Calculated properties

Task: estimate the DFT-PBEsol result for tetragonal In2MgO6Si (space group I4/m, #87).
Answer: formation energy per atom -2.08 eV/atom

Task: estimate the DFT (LDA) result for ScPbIO6 (space group P312) (remark: doubtful: it includes the strain energy of another functional's geometry).
Answer: formation energy per atom -1.60 eV/atom

Task: estimate the r²SCAN+D3(BJ) result for Ca4Ag4Te4ICl3 (space group Cm).
Answer: formation energy per atom -1.45 eV/atom

Task: estimate the DFT (LDA) result for monoclinic Se5SiY5 (space group C2/m, #12) (remark: doubtful: it includes the strain energy of another functional's geometry).
Answer: formation energy per atom -1.78 eV/atom

Task: estimate the AM05 result for tetragonal FeIn3 (space group P42/mnm, #136).
Answer: formation energy per atom 0.02 eV/atom

Q: What does PET-OMat-S+D3(BJ) (machine-learned potential) give for orthorhombic BaCl4Zn (space group Pbcn, #60)?
A: The formation energy per atom is -2.13 eV/atom.

Task: estimate the DFT-PBEsol result for MgZnGeSiO6 (space group Cc).
Answer: formation energy per atom -2.28 eV/atom

Task: estimate the DFT (LDA) result for tetragonal FeIrPt6 (space group I4/mmm, #139) (remark: doubtful: it includes the strain energy of another functional's geometry).
Answer: formation energy per atom -0.07 eV/atom

Task: estimate the DFT-r2SCAN result for trigonal C6N6PtRb2 (space group P-31m, #162).
Answer: formation energy per atom -0.04 eV/atom

Task: estimate the DFT-PBEsol result for orthorhombic AgAuCu2Sn2 (space group Cmcm, #63).
Answer: formation energy per atom -0.05 eV/atom

Q: What does DFT-r2SCAN give for BaSrVO4 (space group Cmcm)?
A: The formation energy per atom is -3.02 eV/atom.

Task: estimate the r²SCAN+rVV10 result for Sc2Ag2SnS6 (space group C2/m).
Answer: formation energy per atom -1.23 eV/atom

Task: estimate the r²SCAN+SOC result for monoclinic InPt2Sn3Sr2 (space group Cm, #8) (remark: doubtful: it includes the strain energy of another functional's geometry).
Answer: formation energy per atom -0.78 eV/atom

Task: estimate the rVV10 result for monoclinic PtS2Se2Sn (space group Cm, #8).
Answer: formation energy per atom -0.41 eV/atom

Task: estimate the MS-PBEl result for orthorhombic ordered Ba0.5Sr0.5PtSn3 (space group Amm2, #38).
Answer: formation energy per atom -0.71 eV/atom

Q: What does PBEsol+D3(BJ) give for As3PTe6 (space group Cm) (remark: doubtful: it includes the strain energy of another functional's geometry)?
A: The formation energy per atom is 0.11 eV/atom.

Q: What does PET-OMat-S (machine-learned potential) give for monoclinic As5Ba3Hf3P (space group Cm, #8)?
A: The formation energy per atom is -1.05 eV/atom.

Q: What does DFT-r2SCAN give for cubic BaO6SeSrZn (space group F-43m, #216)?
A: The formation energy per atom is -2.00 eV/atom.

Q: What does PET-OMAD-S (machine-learned potential) give for tetragonal La4Sn3Y (space group I4/mcm, #140)?
A: The formation energy per atom is -0.74 eV/atom.

Q: What does HSE06+D3(BJ) give for monoclinic MoS4V (space group Cm, #8) (remark: doubtful: it includes the strain energy of another functional's geometry)?
A: The formation energy per atom is -1.03 eV/atom.

Task: estimate the r²SCAN+D3(BJ) result for Cu4In4SeS7 (space group Imm2) (remark: doubtful: it includes the strain energy of another functional's geometry).
Answer: formation energy per atom -0.67 eV/atom

Q: What does DFT-HSE06 give for Ti6Si2C (space group P-62m) (remark: doubtful: it includes the strain energy of another functional's geometry)?
A: The formation energy per atom is -0.73 eV/atom.

Q: What does DFT (LDA) give for monoclinic Al2GeLa8 (space group C2/m, #12) (remark: doubtful: it includes the strain energy of another functional's geometry)?
A: The formation energy per atom is -0.25 eV/atom.

Q: What does DFT-HSE06 give for monoclinic BiNi2P2Sb (space group P21, #4) (remark: doubtful: it includes the strain energy of another functional's geometry)?
A: The formation energy per atom is -0.19 eV/atom.